We ran r2SCAN+rVV10 on one Kr atom in porous methylated silica glass (SiCOH) containing two CH3 groups per three Si (modeled by Si$_{27}$C$_{18}$O$_{45}$H$_{54}$) (transition state at a single cell's bottleneck: centre to nearest atom of the empty glass 2.49 Å, shortest guest–glass separation Kr···H 2.95 Å) (remark: the glass is a bond-switching model) and found that its Bader charge of Kr is 0.01 e, its largest displacement of an atom of the glass is 1.02 Å and its strain energy of the glass is 0.05 eV.
We ran harmonic transition-state theory on optB88-vdW//rev-vdW-DF2 on CHCHCHCHCHCH(ads) → CHCHCHCHCHC(ads) + H(ads) on the Rh(111) surface (remark: the same calculation in rev-vdW-DF2 missed its lab check on barriers) and found that its log10 of the forward rate constant in s⁻¹ (200 °C) is 9.1, its log10 of the forward rate constant in s⁻¹ (300 °C) is 9.9, its log10 of the forward rate constant in s⁻¹ (400 °C) is 10.4 and its log10 of the backward rate constant in s⁻¹ (300 °C, per site at unit coverages) is 8.0.
We ran RPBE on Mo Σ7 (321)[-111] symmetric tilt GB (bcc) containing B (one impurity atom per 0.93 nm²) (remark: only its sign in r2SCAN was checked against measurements) and found that its Rice-Wang change in the work of separation per solute atom (negative if embrittling) (solute left where the cleavage finds it) is 0.76 eV.
We ran HSE06 ΔSCF on r2SCAN geometries on the point defect O$_{i}$ in MgO (magnesium oxide) (charge 0, atom: O with 1 O at 1.43 Å and 3 Mg at 1.92 Å, part of the defect) (remark: such values missed their lab check) and found that its core-level O 1s binding-energy shift (relative to the perfect crystal) is 2.11 eV.
We ran optB88-vdW//r2SCAN+rVV10 on the reaction Mo(cht)(CO)3 → C10H7MoO3* + H* (by C-H scission; Mo(cht)(CO)3 = tricarbonyl(cycloheptatriene)molybdenum) at a full inhibitor layer of 3-hexyne (bound by hexyne → C6H9* + ½ H2; 3.4 per nm²) on W (110), bare (1.48 nm² supercell) (remark: not checked against measurements) and found that its reaction energy (from the separated reactants to the adsorbed products) is 2.02 eV.
When the aqueous cleavage of the Si-O bond of SiF2-O in the ring SiF2O(SiH2O)4 (a cluster model of SiO2) by F⁻ (3 additional explicit H₂O, etchant at 1 mol L⁻¹, associative reaction path) is calculated with ωB97M-V/C-PCM//B3LYP-D4 (remark: this method missed its lab check), the Gibbs energy barrier at 25 °C (largest rise from the reactants or any minimum reached first) is 50.0 kJ/mol and the log10 of the Eyring rate per bond in s⁻¹ (25 °C, 1 mol/L of etchant) is 4.0.
We ran transition-state theory on optB88-vdW//r2SCAN+rVV10 on butanethiol adsorbed on a-InGaZnO$_4$ with a surface OH coverage of 6.9 per nm² (1.16 nm² supercell) (remark: not checked against measurements; one patch of a glass that a learned potential made; the slab has a lower form) and found that its Arrhenius activation energy of molecular desorption (250 °C) is 0.93 eV, its log10 of the rate constant of molecular desorption in s⁻¹ (150 °C) is 6.9, its log10 of the rate constant of molecular desorption in s⁻¹ (250 °C) is 9.1, its log10 of the rate constant of molecular desorption in s⁻¹ (350 °C) is 10.5 and its log10 of the rate constant of molecular desorption in s⁻¹ (450 °C) is 11.5.
We ran r2SCAN+rVV10 on a Pca2_1 HfO$_2$ (001) slab in vacuum (3 cation layers) (c-axis polarization, per 26 Å² cell: 1 extra OH⁻ on the positive side, 1 extra H⁺ on the negative side) (remark: the same calculation in HSE06 missed its lab check; sensitive to the arrangement of H; the k-mesh can miss a band edge) and found that its ionisation energy (from the bulk band edge, polarization's positive face) is 6.99 eV and its ionisation energy (from the bulk band edge, polarization's negative face) is 7.23 eV.
We ran rev-vdW-DF2 on AlCl$_2$(ads) → AlCl(ads) + Cl(ads) on the Ir(111) surface and found that its Al-Cl distance in the transition state (breaking bond) is 3.51 Å, its magnitude of the transition state's imaginary frequency (rigid slab) is 24 cm-1, its net Bader charge on the adsorbate in the transition state is 0.89 e and its zero-point correction to the forward barrier is -0.01 eV.
When one CH4 molecule in amorphous silicon oxycarbide with 9% C and no H (modelled as Si42C10O64) (at one cell's bottleneck, in a ring of 7 Si and 7 O atoms, centred 2.31 Å from the nearest atom of the undisturbed glass, closest contact H to O 2.12 Å, at the transition state) is calculated with r2SCAN+rVV10 (remark: the glass is a bond-switching model), the harmonic wavenumber of the guest with the glass held still (highest mode) is 3360 cm-1, the harmonic wavenumber of the guest with the glass held still (2nd highest mode) is 3270 cm-1, the harmonic wavenumber of the guest with the glass held still (3rd highest mode) is 3200 cm-1, the harmonic wavenumber of the guest with the glass held still (4th highest mode) is 3080 cm-1, the harmonic wavenumber of the guest with the glass held still (5th highest mode) is 1590 cm-1 and the harmonic wavenumber of the guest with the glass held still (6th highest mode) is 1560 cm-1.
When tetragonal (P42/nmc) Hf0.5Zr0.5O2 with Ge on 3.12% of the cation sites (stress-free, one quasi-random Zr16Hf15GeO64 cell) is calculated with HSE06 (remark: not checked against measurements), the calculated band gap (counting any defect levels) is 5.96 eV.
We ran r2SCAN on tetragonal Hf$_{0.5}$Zr$_{0.5}$O$_2$ in P42/nmc with La at 3.12% and Gd at 3.12% of the cation sites and O vacancies at 1.56% of the O sites for charge neutrality (zero pressure, one Hf$_{15}$Zr$_{15}$LaGdO$_{63}$ SQS) (remark: not checked against measurements; the tetragonal cell is distorted, and is tetragonal only on average) and found that its shortest edge of the pseudocubic cell is 5.119 Å, its middle edge of the pseudocubic cell is 5.122 Å and its longest edge of the pseudocubic cell is 5.216 Å.